When B6 Ta2 Zr1 [R-3m] is calculated with DFT (PBE) (remark: doubtful), the energy of mixing from ZrB2 and TaB2 in the P6/mmm structure is -15.75 meV/atom.